We ran rev-vdW-DF2 on Al(iPr-amd)Cl2 adsorbed on Al/Cu-terminated η2-CuAl(001) (axes b < c < a) (iPr-amd: N,N'-diisopropylacetamidinate) and found that its d_min(Al–Cu), adsorbate Al to surface Cu is 2.33 Å, its shortest Al(adsorbate)–Al(surface) bond length is 3.01 Å, its d_min(N–Al), adsorbate N to surface Al is 2.08 Å, its d_min(Cl–Al), adsorbate Cl to surface Al is 2.38 Å, its Al–C bond length in the adsorbate is 2.48 Å and its longest C–C bond in the adsorbed species is 1.53 Å.

We ran PBEsol ΔSCF on r²SCAN+rVV10 geometries on an F atom (in F5W; bonded to W; F-W 1.88 Å) of the adsorbed product of the step WF6 → WF5* + F* on clean (10-10) surface of GaN (surface coverage 1.01 nm⁻²) (remark: not checked against measurements; the product may have lower forms; less sure, as electrons probably drifted into a level that the hole pulls down) and found that its E_B(F 1s) − E_B(F 1s, F bonded to W in WF6 gas) is -3.81 eV.

We ran r²SCAN+rVV10 on a Si atom (in Cl5Si2; bonded to 3 Cl and Si) of reacted Si2Cl6 (split into Cl5Si2 (on Al) and Cl (on Al)) on bare Al(111) surface (surface coverage 0.91 nm⁻²) (remark: other products may be lower) and found that its minimum Si–Cl bond length is 2.03 Å, its longest Si-Cl bond distance is 2.06 Å, its Si-Si bond distance is 2.38 Å and its height z (z = 0 at the top heavy atom of the adsorbate-free surface) is 4.3 Å.

When the etch step (*Ge)2(*GeH)Ge(OCH3) + H2O(g) → (*Ge)2Ge(OCH3)(OH) + *GeH2 (H2O breaking the Ge-Ge dimer bond) on Ge(100)-(2×1), with one H on each dimer atom (1.28 nm² cell) is calculated with HSE06-D3(BJ)//r²SCAN+rVV10 with a ωB97M-V cluster correction (remark: not checked against measurements), the binding energy of the reactant to the surface (negative if bound) is -0.39 eV and the product energy relative to the separated reactants is -0.21 eV.

We ran r²SCAN ΔSCF on HSE06 geometries on an N atom (bonded to 3 Si at 1.71 to 1.73 Å; 3.4 Å from the defect's centre; 1.9 Å into the amorphous Si4O5N2 from the interface) at an N dangling bond (backed by two Si) with added F (charge 0; 5.0 Å into the amorphous Si4O5N2 from the interface) in a stack of Si4O5N2 on Si(001) (remark: atoms' shifts narrowly missed their lab check; one small model of the interface) and found that its N 1s binding energy shift with respect to the same atom without the defect is 0.21 eV.

When Ga on Hf's site next to Sc on Hf's site in HfZrO4 [Pc] (polar orthorhombic phase, Hf and Zr in alternate (001) planes, charge -1, spin 1/2, about C1 symmetry, nucleus: Zr with 7 O at 2.02 to 2.34 Å, 2.34 Å from the atom with the most spin) is calculated with HSE06 hybrid DFT (remark: this charge is never the stable one; the isotropic part lacks core polarization), the ⁹¹Zr anisotropic hyperfine coupling constant b (A∥ = a + 2b) is -0.34 MHz.

We ran HSE06 ΔSCF on r²SCAN geometries on an O atom (neighbours Ga at 1.92 Å (which has 5 O), Zn at 1.97 Å (5 O), Zn at 1.98 Å (4 O), Zn at 2.08 Å (4 O)) in amorphous In-Ga-Zn-O (In:Ga:Zn = 1:3:6) (undefected host, quenched structure no. 5) (remark: not checked against measurements; a learned potential made the glass) and found that its O 1s binding energy relative to the average for oxygen in the defect-free film is -0.12 eV.

When an N dangling bond (backed by three Si) near the interface of Si3N4 on Si(111) (5.2 Å into the amorphous Si3N4 from interface 1, total charge 0, reaction: N-H + H′2 → N-H′ + HH′) is calculated with r²SCAN+rVV10 (remark: one path at one site in one model; not checked against measurements), the forward energy barrier is 1.51 eV, the E_TS − E_FS is 1.51 eV and the energy of reaction (final minus initial state) is 0.00 eV.

When a Si dangling bond (backed by two Si and one O) near the interface of SiO2 on Si(001) under 1.5% biaxial compression (0.7 Å into the Si from interface 2, total charge 0, reaction: Si• + H2 → Si-H + H) is calculated with HSE06 hybrid DFT (remark: one path at one site in one model; this method missed its lab check), the ΔE(∞), reactants and products each at infinite separation is 1.24 eV.

When the aqueous conversion of [Co(C2H7O7P2)(H2O)4]²⁺ (octahedral, singlet, ligand bound by 2 phosphoryl O, protonated at alcohol O and phosphoryl O ×3) to [Co(C2H7O7P2)(H2O)5]²⁺ (octahedral, quintet, ligand bound by 1 phosphoryl O, protonated at phosphoryl O ×4) (balanced by liquid water; ligand, in any protonation state: 1-hydroxyethane-1,1-diphosphonate) is calculated with r²SCAN-D4/SMD//B3LYP-D4 with no outer waters (remark: not checked against measurements), the standard Gibbs energy difference (products − reactants) at 25 °C is 70.3 kJ/mol.

When the elementary step NH2* + O* → NH* + OH* on Rh(100) is calculated with rev-vdW-DF2 (remark: the barrier may be too low, as DFT didn't follow the whole path), the length of the breaking N-H bond in the transition state is 1.38 Å, the H···O distance in the TS geometry (bond making) is 1.14 Å, the magnitude of the imaginary frequency at the transition state in the rigid-slab approximation is 844 1/cm, the net adsorbate charge at the transition state from Bader analysis is -0.92 e and the zero-point energy correction to the forward activation energy is -0.12 eV.

We ran collision-limit rate theory on ωB97M-V//ωB97X-D3(BJ) on the gas-phase abstraction reaction of Br atoms with Si(OCH3)4 to give Si(OCH2)(OCH3)3 and HBr (remark: no saddle was found, and the real rate may be far lower) and found that its decadic logarithm of an upper limit on the reaction rate constant in cm³ per molecule per second at 100 °C in the high-pressure limit is -13.9, its decadic logarithm of an upper limit on the reaction rate constant in cm³ per molecule per second at 200 °C in the high-pressure limit is -12.4, its decadic logarithm of an upper limit on the reaction rate constant in cm³ per molecule per second at 300 °C in the high-pressure limit is -11.4 and its decadic logarithm of an upper limit on the reaction rate constant in cm³ per molecule per second at 400 °C in the high-pressure limit is -10.7.

When a perovskite (SrZrO3)_8 cell with Ga occupying 1 and Ta occupying 1 of the Zr positions (most stable configuration found, cell and ions fully relaxed, P-1 symmetry) is calculated with r²SCAN+rVV10 (remark: not checked against measurements), the effective number of nearest neighbors around Zr is 6, the largest zirconium shift from the ideal position is 0.00 Å, the ⟨Ta–X⟩ bond length is 1.990 Å, the smallest nearest-neighbor distance around Ta is 1.979 Å, the effective number of nearest neighbors around Ta is 6 and the largest tantalum shift from the ideal position is 0.00 Å.

When the nearest metal to an H on metal at interstitial H (charge -1) in amorphous In-Zn oxide (In:Zn = 1:1) is calculated with r2SCAN meta-GGA (remark: such values missed their lab check; a learned potential made the glass; some sites may ionize in a larger cell; some sites include a lasting rearrangement of the glass; most sites probably have a lower form), the zinc-67 quadrupolar coupling magnitude C_Q averaged across 18 sites where the atom is zinc is 16.8 MHz, the unsigned ⁶⁷Zn QCC (C_Q), min. over 18 Zn sites is 8.6 MHz, the upper end of the range of ⁶⁷Zn C_Q magnitudes across 18 sites occupied by zinc is 34.5 MHz, the SD (1σ) of abs(C_Q) for ⁶⁷Zn over 18 Zn sites is 6.1 MHz, the mean ⁶⁷Zn abs(C_Q), 14 sites bonded to 3 O and 1 H is 17.3 MHz and the mean ⁶⁷Zn abs(C_Q), 4 sites bonded to 4 O and 1 H is 15.2 MHz.

We ran LAK on r²SCAN geometries on an H atom (neighbours In at 1.81 Å (which has 5 O), Ga at 1.89 Å (4 O); nearest O at 2.46 and 2.49 Å) at interstitial H (charge -1; as H on metal; nearest metals In at 1.8 Å, Ga at 1.9 Å, Ga at 2.6 Å, In at 2.7 Å and Ga at 3.2 Å) in amorphous ternary oxide containing indium and gallium in a mole ratio of 1 to 2 (remark: such values missed their lab check, which had only other elements; a learned potential made the glass; usually not the lowest form at this charge) and found that its nuclear quadrupole coupling constant C_Q of ²H is 0.053 MHz and its quadrupole asymmetry parameter η is 0.48.

We ran rev-vdW-DF2 on an ordered monolayer of the thiol C10H5F17S (R-SH → RS* + H*, R = 1H,1H,2H,2H-perfluorodecyl, H* on a surface anion) on bare monoclinic ZrO2(001) (remark: not checked against measurements; the surface may rebuild to a lower form; a small difference, which magnifies errors; at one density or more, includes a rearrangement of the surface) and found that its ΔE per added molecule (1.86 → 2.48 molecules/nm², ΔE < 0 favorable) is -2.1 eV and its ΔE per added molecule (2.48 → 3.73 molecules/nm², ΔE < 0 favorable) is -1.8 eV.